Calculated properties

We ran r2SCAN meta-GGA on a H–Mg defect pair (H_{i}–Mg_{In}) in zincblende InP [F-43m, #216] (charge 0, C3v symmetry, local vibrational mode: the 6th highest of 8, 2-fold degenerate, in a phonon gap) (remark: the cell may be too small) and found that its share of the mode's kinetic energy (on a P 1.41 Å from the defect's H) is 0.40, its share of the mode's kinetic energy (on the defect's H) is 0.27, its share of the mode's kinetic energy (on a nearby In) is 0.04, its share of the mode's kinetic energy (on a P 2.46 Å from the defect's Mg, the higher in share of 2 such) is 0.03 and its share of the mode's kinetic energy (on a P 2.46 Å from the defect's Mg, the lower in share of 2 such) is 0.02.
We ran r2SCAN meta-GGA on a vacancy–Si defect pair (V_{Hf}–Si_{Hf}) in m-HfO2 (charge -3, C1 symmetry, local vibrational mode: the highest of 3, mainly a stretch of O-Si) and found that its share of the mode's kinetic energy (on an O 1.58 Å from the defect's Si) is 0.53, its share of the mode's kinetic energy (on the defect's Si) is 0.36 and its share of the mode's kinetic energy (on an O 1.59 Å from the defect's Si) is 0.09.
When a N–Sc defect pair (N_{i}–Sc_{Ga}) in hexagonal GaN (charge +2, Cs symmetry, local vibrational mode: the 3rd highest of 3, in a phonon gap) is calculated with r2SCAN meta-GGA, the share of the mode's kinetic energy (on an N 1.18 Å from the defect's N) is 0.39, the share of the mode's kinetic energy (on the defect's N) is 0.36, the share of the mode's kinetic energy (on a Sc 2.31 Å from the defect's N) is 0.09, the share of the mode's kinetic energy (on a Ga 2.02 Å from the defect's N) is 0.04 and the angle of the motion from the c axis (for the defect's N) is 26 degrees.
We ran r2SCAN meta-GGA on a Si–N defect pair (Si_{In}–N_{O}) in bixbyite In2O3 (charge +4, C1 symmetry, local vibrational mode: the 3rd highest of 6 found about its light atoms) (remark: the defect has a further local mode, which wasn't calculated) and found that its share of the mode's kinetic energy (on an O 1.64 Å from the defect's Si) is 0.42, its share of the mode's kinetic energy (on the defect's Si) is 0.35, its share of the mode's kinetic energy (on an O 1.65 Å from the defect's Si) is 0.10, its share of the mode's kinetic energy (on an O 1.61 Å from the defect's Si) is 0.09 and its angle of the motion from a ⟨111⟩ direction (for the defect's Si) is 24 degrees.
When an O–Mg defect pair (O_{i}–Mg_{Si}) in 4H-SiC (4H polytype, charge +1, Cs symmetry, local vibrational mode: the only one, mainly a stretch of C-O) is calculated with r2SCAN meta-GGA, the share of the mode's kinetic energy (on a C 1.33 Å from the defect's O) is 0.57, the share of the mode's kinetic energy (on the defect's O) is 0.40 and the angle of the motion from the c axis (for the defect's O) is 35 degrees.